Computed values

Ga1 In1 O4 Zn1 (R3m, rhombohedral), Ag_Ga defect, ordered model, q = 0, defect density 1e20 cm⁻³, orientational average / HSE06 (partly with r2SCAN force constants) + T-matrix and Boltzmann transport (remark: the same calculation in r2SCAN missed its lab check; the real, disordered material conducts heat much less well) / lattice thermal conductivity at 300 K with defect scattering from the mass difference only 24.0 W/(m·K) / κ_L (300 K, defect IFC perturbation only) 21.0 W/(m·K)
diamond cubic Si (Fd3̄m, cubic), (Cᵢ–Sn_Si) defect complex, net magnetization 1 μB (q = +1), 0 μB (q = 0) / DD-r2SCAN (remark: from an extrapolated curve; such barriers missed their lab check, and real ones can be far lower) / classical barrier for electron capture at charge state +1 (configuration-coordinate diagram) 1.36 eV / classical barrier for hole capture at charge state 0 (configuration-coordinate diagram) 0.16 eV